Simulation summary

Compound  System  Theory  Result
CeCoGeH  (100) slab, approximately 10 Å thick, with La on the outermost Ce sites  GGA-PBEsol  separation of the outermost nuclei along the surface normal 8.191 angstrom; distance from a substituted site to the nearest host atom in the film 2.358 angstrom
W3Mo2S10  W_Mo^0 (site 1 of 2) in a sheet, 30-atom simulation cell  HSE06 hybrid DFT  separation of the outermost nuclei along the surface normal 3.114 angstrom; average outward displacement of the defect's nearest neighbors 0.002 angstrom; max. displacement of host atoms 0.008 angstrom
InSbSe3  Pb substituting for In in a sheet, 25% Pb  r2SCAN meta-GGA  separation of the outermost nuclei along the surface normal 6.614 angstrom; avg. dopant–NN distance (6 neighbors) 2.948 angstrom; relative change in area per atom 1.867 %
SnGeSe2  Vac_Sn^0 (site 2 of 2) in a sheet, 32-atom simulation cell  GGA-PBEsol  separation of the outermost nuclei along the surface normal 3.057 angstrom; average outward displacement of the defect's nearest neighbors 0.185 angstrom; max. displacement of host atoms 0.380 angstrom